When hexagonal TiB2(0001)/hexagonal AlN(11-20), fit 4 is calculated with r2SCAN+rVV10, the shortest distance across is 2.15 Å and the interface dipole is 1.42 eV.

When tetragonal MgF2(100)/trigonal SiO2(01-11) is calculated with r2SCAN+rVV10, the shortest distance across is 1.62 Å.

We ran r2SCAN+rVV10 on tetragonal YSi2(001)/cubic SrO(100), fit 2 and found that its shortest distance across is 1.79 Å and its interface dipole is 2.97 eV.

We ran r2SCAN+rVV10 on tetragonal FePt(100)/cubic ZnS(110) and found that its shortest distance across is 2.30 Å and its interface dipole is -0.635 eV.